{"compound": "ZrSi2", "space_group": "Cmcm", "system": "bound O–vacancy pair, with the vacancy on the Si site,, lowest-energy Si site, O coordinated by 1 Si and 2 Zr", "method": "RPBE on rescaled r²SCAN geometries", "remark": "not checked against measurements", "E_b of interstitial O to the vacancy (no ZPE, E_b > 0 for attraction) [eV]": 1.14, "trapping energy of interstitial oxygen at the vacancy (positive if trapping is favourable, including r2SCAN zero-point energy) [eV]": 1.16}
{"compound": "Ti3SiC2", "space_group": "P63/mmc", "system": "O trapped at a vacancy of Ti, the lowest of the inequivalent Ti sites, O next to 3 Ti, one Si atom moved from its own site to a site of Ti", "method": "RPBE on rescaled r²SCAN geometries", "remark": "not checked against measurements; the lowest interstitial has a host atom off its site, which may take a high barrier to reach; the lone vacancy reconstructs, with one Si atom moved from its own site to a site of Ti", "E_b of interstitial O to the vacancy (no ZPE, E_b > 0 for attraction) [eV]": 1.34, "trapping energy of interstitial oxygen at the vacancy (positive if trapping is favourable, including r2SCAN zero-point energy) [eV]": 1.34}
{"compound": "Ta2C", "space_group": "P-3m1", "system": "O trapped at a vacancy of C, O next to 6 Ta", "method": "RPBE on rescaled r²SCAN geometries", "remark": "not checked against measurements", "E_b of interstitial O to the vacancy (no ZPE, E_b > 0 for attraction) [eV]": 2.37, "trapping energy of interstitial oxygen at the vacancy (positive if trapping is favourable, including r2SCAN zero-point energy) [eV]": 2.42}
{"compound": "NiSi2", "space_group": "Fm-3m", "system": "bound O–vacancy pair, with the vacancy on the Si site,, O adjacent to 1 Si and 2 Ni", "method": "PBEsol on rescaled r²SCAN geometries", "remark": "not checked against measurements", "E_b of interstitial O to the vacancy (no ZPE, E_b > 0 for attraction) [eV]": 0.39, "trapping energy of interstitial oxygen at the vacancy (positive if trapping is favourable, including r2SCAN zero-point energy) [eV]": 0.42}